First-principles data

ordered Ba0.5Sr0.5, film, in (001) orientation,, about 10 Å thick, with Cs for the outermost Ba
functional: GGA-PBEsol
average nearest-neighbour interatomic distance: 4.297 Å
geometric thickness (center to center of the outermost atoms): 9.488 Å
shortest interatomic distance between a substituted site and the remainder of the film: 4.702 Å

Nb2GaC [R-3m], neutral Nb vacancy, 28-atom cell, from the pure elements
functional: GGA-PBEsol
defect formation energy: 3.15 eV

ScTiCu4Al2 [No. 123], point defect Si_Al (14-fold site), 1 in 8
functional: rMS-RPBEl
remark: doubtful: it includes the strain energy of another functional's geometry
substitution energy: 0.52 eV

titanium digermanide [No. 180], (0001) surface plane, 11.3 Å film
functional: GGA-PBEsol
D(E) averaged from about 0.2 eV below to about 0.2 eV above EF: 0.604 states/eV per atom